| Crystal | Case | Functional | Remark | Gibbs energy of reaction at 25 °C [kJ/mol] |
|---|---|---|---|---|
| the aqueous reaction H2O2 + SiH2(OH)(SbH2) → H2O + SiH2(OH)(OSbH2) | undissociated molecules at 1 mol/L in pure water, no explicit solvent | r2SCAN-D4/SMD//B3LYP-D4 | checked against only a few measurements | -414.3 |
| reaction of HOCl with SiH(SiH3)3 in water to give HCl and Si(OH)(SiH3)3 | 1 mol dm⁻³ in pure water, undissociated forms, no explicit solvent | LC-ωPBE-D3(BJ)/SMD//B3LYP-D4 | checked against only a few measurements | -311.6 |
| Si(NH2)3(N(SiH3)2) + H2O2 → Si(NH2)3(OOH) + SiH3(NHSiH3) (in water) | 1 mol dm⁻³ in pure water, undissociated forms, no explicit solvent | LC-ωPBE-D3(BJ)/SMD//B3LYP-D4 | checked against only a few measurements | -17.4 |
| aq. reaction forming Si(OH)4 plus Ti(OH)4 from H2O plus Ti(OH)3(OSi(OH)3) | 1 mol dm⁻³ in pure water, undissociated forms, no explicit solvent | DLPNO-CCSD(T)/CBS//B3LYP-D4 plus ωB97M-V/SMD solvation | checked against only a few measurements | 8.7 |
| exchange reaction Si(OSiH3)3(OP(O)(OH)2) + H2O → Si(OH)(OSiH3)2(OP(O)(OH)2) + SiH3(OH) in aqueous medium | 1 mol dm⁻³ in pure water, undissociated forms, no explicit solvent | LC-ωPBE-D3(BJ)/SMD//B3LYP-D4 | checked against only a few measurements | 4.0 |
| reaction of HF with GeF3(OSiH3) in water to give SiH3(OH) and GeF4 | 1 mol dm⁻³ in pure water, undissociated forms, no explicit solvent | r2SCAN-D4/SMD//B3LYP-D4 | checked against only a few measurements; the continuum hydrates HF too weakly | -7.4 |
| reaction of HF with SiCl(OH)3 in water to give HCl and SiF(OH)3 | 1 mol dm⁻³ in pure water, undissociated forms, no explicit solvent | DLPNO-CCSD(T)/CBS//B3LYP-D4 plus ωB97M-V/SMD solvation | checked against only a few measurements; the continuum hydrates HF too weakly | -45.4 |
| reaction HF + [Si(O)(OH)2(OSiH3)]⁻ → SiH3(OH) + [Si(O)F(OH)2]⁻ in aqueous solution | 1 mol dm⁻³ in pure water, undissociated forms, no explicit solvent | PBE0-D3(BJ)/SMD//B3LYP-D4 | checked against only a few measurements; the continuum hydrates HF too weakly; continuum solvation is poor at so high a charge | -41.9 |